Calculations on O vacancy in Mg2HfO4 (C2/m) (site 4i at 0.16 0 0.32) with HSE (remark: further charges may be stable) yield a charge-state transition level (+1/+2) referenced to the VBM of 3.13 eV, a charge-state transition level (+1/+2) under the CBM of 2.35 eV, a charge-state transition level (0/+1) referenced to the VBM of 3.88 eV and a charge-state transition level (0/+1) under the CBM of 1.60 eV.